Computed values

gallium zinc oxide (amorphous, 2 Ga per 1 Zn), Ga atom (neighbours O at 1.89, 1.89, 1.99, 2.04 and 2.06 Å; nearest metal Ga at 2.82 Å; 2.1 Å from the defect) at an O vacancy holding one H (charge 0; as H on metal; the missing O was bonded to 2 Ga and 2 Zn; nearest metals Ga at 1.9 Å, Zn at 2.1 Å, Ga at 2.1 Å, Zn at 3.2 Å and Ga at 3.2 Å)
functional: HSE06 on r²SCAN geometries
remark: not checked against measurements; a learned potential made the glass; this method's Ga and In couplings were 30 to 70% too small in two measured radicals; the isotropic part lacks core polarization; this form is never the stable one in HSE06
isotropic ⁶⁹Ga hyperfine coupling: 60.1 MHz
principal ⁶⁹Ga hyperfine value (smallest in size): 55.3 MHz
principal ⁶⁹Ga hyperfine value (middle in size): 56.0 MHz
principal ⁶⁹Ga hyperfine value (largest in size): 68.9 MHz

amorphous-phase In2O3, In atom (bonded to 5 O; 2.61 Å from the defect) at interstitial H (charge +1; as a hydroxyl; nearest metals In at 2.6 Å, In at 2.6 Å, In at 2.8 Å, In at 2.8 Å and In at 3.5 Å)
functional: r2SCAN
remark: not checked against measurements; a learned potential made the glass; without the cell's charged background, about 0.2 eV higher per unit of positive charge; with the core hole its sign may differ
initial-state In 1s binding-energy shift (relative to its element's mean in the defect-free film): 0.47 eV
initial-state In 1s binding-energy shift (relative to the same atom without the defect): 0.24 eV

decomposition of adsorbed cyclo[CH(SiH2)CHCHCHCH] to surface-bound cyclopentadienyl and SiH2 on the silicon-terminated (021) face of C49-TiSi2 (lattice constants a < c < b)
functional: optB88-vdW//rev-vdW-DF2
remark: the same calculation in rev-vdW-DF2 missed its lab check
activation barrier from the adsorbed reactant: 0.61 eV

an antiparallel bilayer of SnS2 in AbC AcB stacking, sites lettered from the bottom, anions in capitals, in an applied vertical field D/ε0, positive upward, atoms held fixed
functional: HSE06 on r²SCAN+rVV10 geometries
remark: not checked against measurements
out-of-plane electronic polarizability per area over ε0 (slope of the potential step against the field): 9.41 Å

Si, defect pair of a substitutional zinc atom and a substitutional germanium atom, charge +1, spin 3/2, about C3v symmetry, nucleus: Zn with 3 Si at 2.44 to 2.45 Å and 1 Ge at 2.49 Å, part of the defect and with the most spin
functional: HSE06
remark: the ground state is unsure; probably depends on the cell's size; sensitive to the k-mesh
quadrupole coupling eQVzz/h of ⁶⁷Zn: 5.21 MHz
field-gradient asymmetry η: 0.00
net spin on the atom (in its Voronoi cell): 0.352 electrons
net s spin on the atom (in its PAW sphere): -0.008 electrons
net p spin on the atom (in its PAW sphere): 0.170 electrons
net d spin on the atom (in its PAW sphere): 0.020 electrons

AlN(10-10) with Al-NH2 and N-H surface groups, one on each top Al and N atom, reaction N-AlEt2* + NH3 → N-AlEt(NH2)* + C2H6 (co-reactant's ligand exchange; following N-H* + AlEt3 → N-AlEt2* + C2H6; the grafted Al is bonded to one N and one NH2 of the surface), A = 0.93 nm² per surface cell
functional: transition-state theory on rev-vdW-DF2//r²SCAN+rVV10
remark: r2SCAN+rVV10 missed its lab check on barriers; a higher saddle may lie on the way
log10 of the rate of crossing the barrier in s⁻¹ (from the gas at 1 Torr, per free site, 100 °C): -10.4
log10 of the rate of crossing the barrier in s⁻¹ (from the gas at 1 Torr, per free site, 200 °C): -7.8
log10 of the rate of crossing the barrier in s⁻¹ (from the gas at 1 Torr, per free site, 300 °C): -6.0
log10 of the rate of crossing the barrier in s⁻¹ (from the gas at 1 Torr, per free site, 400 °C): -4.7
log10 of the rate constant of crossing the barrier in s⁻¹ (from the adsorbed state, 100 °C): -4.7
log10 of the rate constant of crossing the barrier in s⁻¹ (from the adsorbed state, 200 °C): -1.2

ZnF2(110), reaction Zn* + 2 F* + SiI4(g) → Zn vacancy + ZnFI(g) + SiFI3(g) at a top Zn atom (originally bonded to 5 F), 1.65 nm² cell
functional: rev-vdW-DF2//r²SCAN+rVV10
remark: r2SCAN+rVV10 missed its lab check on which materials etch
overall reaction energy per atom removed: 1.72 eV

aqueous half-reaction [RuF2(OH)2(H2O)2] + H⁺ + e⁻ ⇌ [RuF2(OH)(H2O)3]
functional: r²SCAN-D4/SMD//B3LYP-D4 with no outer waters
remark: the same calculation in ωB97M-V/SMD missed its lab check; the method's mean absolute error on like measurements is 0.26 V
standard reduction potential vs SHE: 0.05 V

polar Pca2₁ phase of Hf0.5Zr0.5O2 with 12.5 cat.% La and 6.25 cat.% W, zero stress, single Hf13Zr13La4W2O64 SQS, single domain, axis 1 ∥ long axis, axis 3 ∥ P (fluorite reference)
functional: r2SCAN
remark: not checked against measurements
elastic constant C11: 195 GPa
elastic constant C22: 332 GPa
elastic constant C33: 312 GPa
elastic constant C23: 118 GPa
elastic constant C13: 51 GPa
elastic constant C12: 95 GPa

bare Ru(0001), reaction Hf(MeCp)2Me(OMe) → C14H19HfO* + H* (by C-H scission; Hf(MeCp)2Me(OMe) = methoxo(methyl)bis(methylcyclopentadienyl)hafnium) at a full inhibitor layer of acetic acid (bound by AcOH → C2H3O2* + ½ H2; 7.6 per nm²), less one molecule per cell,, 1.57 nm² cell, gas at 10 Pa
functional: transition-state theory on rev-vdW-DF2//r²SCAN+rVV10
remark: not checked against measurements; with estimated vibrations
Arrhenius activation energy of the reaction from the adsorbed state (250 °C): 1.82 eV
log10 of the rate constant of the reaction from the adsorbed state in s⁻¹ (250 °C): -7.0
log10 of the reaction probability per collision (250 °C): -21.9

Si–Ge bond cleavage in Si(SiH3)2(OH)-GeH3 (a cluster model of SiGe) by F⁻ in aqueous solution, 3 additional explicit water molecules, 1 M etchant, associative mechanism
functional: ωB97M-V/SMD//B3LYP-D4
remark: this method missed its lab check; the change with temperature is unreliable; rough, as its top isn't a saddle; a lower path may exist; ωB97M-V's barriers for Ge and SiGe are far above those from measured etch rates
Gibbs energy barrier at 80 °C (largest rise from the reactants or any minimum reached first): 65.1 kJ/mol
log10 of the Eyring rate per bond in s⁻¹ (80 °C, 1 mol/L of etchant): 3.2

bare (111)-oriented copper surface, S atom (bonded to 2 H, and to Cu of the surface) of intact adsorbed H2S, adsorbed at a surface density of 1.14 × 10¹⁴ per cm²
functional: PBEsol ΔSCF on r²SCAN+rVV10 geometries
remark: not checked against measurements
core-level S 2p3/2 binding-energy shift (relative to S bonded to 2 H in gaseous H2S, after adding the adsorbate-free surface's work function): -1.36 eV

aqueous-phase scission of the silicon–oxygen bond in SiF3-OSi(OH)3 (a molecular model for SiO2) by H2SO4, associative route in 1 M pre-associated etchant with 3 extra explicit solvent waters
functional: ωB97M-V/SMD//B3LYP-D4
remark: this method missed its lab check
gas-phase electronic part of the Gibbs energy barrier at 25 °C: 16.4 kJ/mol
continuum solvation part of the Gibbs energy barrier at 25 °C: -36.3 kJ/mol
zero-point part of the Gibbs energy barrier at 25 °C: 13.8 kJ/mol
thermal enthalpy part of the Gibbs energy barrier at 25 °C: -3.8 kJ/mol
entropic (-TΔS) part of the Gibbs energy barrier at 25 °C: 68.1 kJ/mol

fluorine-modified amorphous InGaZnO4 (bare starting surface, 3.4 substitutions/nm², each replacing one O with 2 F), reaction O(surface) + F2(g) → 2 F(surface) + 1/2 O2(g), surface area of 1.16 nm² per cell
functional: HSE06//r²SCAN+rVV10
remark: not checked against measurements; a rebuilt layer, which a real surface needn't reach; one patch of a glass that a learned potential made
mean reaction energy (from zero up to this coverage): -4.95 eV

Si3N4(0001) (β phase, NH2: 6.0 nm⁻², NH: 6.0 nm⁻²), Si atom (in C2H7NSi; bonded to H and N, and to 2 N of the surface) of the adsorbed product of the step N-H* + N-SiH(NMe2)2* → (N)2SiH(NMe2)* + HNMe2 (earlier: SiH(NMe2)3 binds at N-H and loses NMe2 as HNMe2), adsorbed at a surface density of 0.67 × 10¹⁴ per cm²
functional: PBEsol ΔSCF on r²SCAN+rVV10 geometries
remark: its lab check passed, but had no case like this; the product may have lower forms
core-level Si 2p3/2 binding energy (from the vacuum level of the adsorbate-free surface, calibrated to one measured line): 104.73 eV
core-level Si 2p3/2 binding-energy shift (relative to the substrate's own line): 0.18 eV

aqueous Si-C hydrolysis of low-k OSG (cluster model SiF3-CH3), extra explicit H2O: 4, medium: pure water, mechanism: associative
functional: ωB97M-V/C-PCM//B3LYP-D4
remark: this method missed its lab check
Gibbs energy of the reactant complex relative to the separated reactants (25 °C): 35.6 kJ/mol
Gibbs energy of the first transition state relative to the separated reactants (Si-O forms, 25 °C): 47.3 kJ/mol
Gibbs energy of the first intermediate relative to the separated reactants (adduct, 25 °C): 37.5 kJ/mol
Gibbs energy of the second transition state relative to the separated reactants (H transfer, 25 °C): 45.0 kJ/mol
Gibbs energy of the second intermediate relative to the separated reactants (adduct, 25 °C): 47.7 kJ/mol
Gibbs energy of the third transition state relative to the separated reactants (Si-C breaks and H transfer, 25 °C): 159.7 kJ/mol

SF6 on the bare RuAl(110) surface, molecular adsorption, coverage 1.00 nm⁻²
functional: r²SCAN+rVV10
remark: at best metastable, as a reacted form is lower in r2SCAN+rVV10
net Bader charge on the adsorbate: -0.07 e
work function change on adsorption: -0.17 eV

Si2H6* decomposition to 2 SiH3* over Si-terminated IrSi(011) in the b < a < c axis convention
functional: harmonic transition-state theory on optB88-vdW//rev-vdW-DF2
remark: the same calculation in rev-vdW-DF2 missed its lab check on barriers; it probably has a faster way to split; only an estimate, as no saddle converged; further bonds break past the saddle
log10 of the forward rate constant in s⁻¹ (200 °C): 4.3
log10 of the forward rate constant in s⁻¹ (300 °C): 5.5
log10 of the forward rate constant in s⁻¹ (400 °C): 6.4
log10 of the backward rate constant in s⁻¹ (300 °C, per site at unit coverages): -11.8
log10 of the reaction probability per collision from the gas (300 °C): -6.1

Mo(110) with adsorbed CH2CHO
functional: optB88-vdW//rev-vdW-DF2
remark: the same calculation in rev-vdW-DF2 missed its lab check
formation energy (against CH4(g), H2O(g) and H2(g)): 0.60 eV

the aqueous cleavage of the Si-Cl bond of SiH3-Cl by HF2⁻, 3 further explicit waters, etchant at 1 mol/L, associative path
functional: PBE0-D3(BJ)/SMD//B3LYP-D4
remark: this method missed its lab check
Gibbs energy of the reactant complex relative to the separated reactants (25 °C): 14.3 kJ/mol
Gibbs energy of the intermediate relative to the separated reactants (adduct, 25 °C): -16.0 kJ/mol
Gibbs energy of the product complex relative to the separated reactants (25 °C): -24.8 kJ/mol

a-SiO2 with CH3 bonded to surface Si at 4.1 groups/nm², C atom (in a molecule with no bond to the surface; bonded to 3 H and N; one of 6 alike) of intact adsorbed HfCp(NMe2)3, adsorbed at a surface density of 0.69 × 10¹⁴ per cm²
functional: r²SCAN+rVV10
remark: one small patch, and a learned potential made the glass
bond length C-H: 1.10 Å
bond length C-N: 1.45 Å
height above the adsorbate-free surface's top heavy atom: 0.5 Å

amorphous indium gallium zinc oxide (In:Ga:Zn = 3:2:1 in atomic ratio) with interstitial oxygen, at a site where it rests at charge 0 as a peroxide ion, with O bonded to In at 2.14 Å, In at 2.14 Å, and O bonded to Zn at 1.96 Å, In at 2.24 Å, Zn at 2.30 Å, Fermi level at the conduction band minimum, against ½O2
functional: DD-PBE0
remark: a learned potential made the glass; not checked against measurements, and a related check on crystals missed; a single hole may be bound too weakly; one site in one model
formation energy (charge -1): -0.16 eV

N on O's site in amorphous In-Ga-Zn oxide (In:Ga:Zn = 3:1:1), at an O site originally bonded to In at 2.10 Å, In at 2.18 Å, In at 2.23 Å, In at 2.40 Å
functional: HISS
remark: a learned potential made the glass; not checked against measurements, and a related check on crystals missed; one site in one model
reaction energy of filling the O vacancy (negative if favourable) (from ½N2, charge 0 when empty and -1 when filled, Fermi level at the conduction band minimum): -0.58 eV
reaction energy of filling the O vacancy (negative if favourable) (from ½N2, charge +2 when empty and -1 when filled, Fermi level at the conduction band minimum): -0.77 eV

formation of MoN* and H2O* from Mo(OH)N* and H* on the (001) facet of β-Mo2N terminated by both molybdenum and nitrogen
functional: RPBE//rev-vdW-DF2
remark: the program warned about an electronic state; the saddle is only one stage's, and another may be higher; DFT didn't follow the whole path
activation barrier from the separately adsorbed reactants: 2.07 eV